| crystal | symmetry | system | method | result |
|---|---|---|---|---|
| HfW2MoSi7As | Amm2 | close pair | PET-OMAD-S (machine-learned potential) | pair interaction energy (negative = attractive) -0.071 eV |
| Mo5CuAl2 | P-4m2 | neutral Cu vacancy, 32-atom cell | HSE06 | density of states N(E) averaged over approximately E$_F$ ± 0.4 eV 0.423 states/eV per atom |
| strontium lead telluride (SrPb$_2$Te$_3$) | No. 164 | (11$\bar{2}$0) surface plane, 9.2-Å-thick slab | HSE06 | computed energy gap 2.03 eV |
| IrAsTe | No. 198 | - | SCAN0 | computed energy gap 2.29 eV |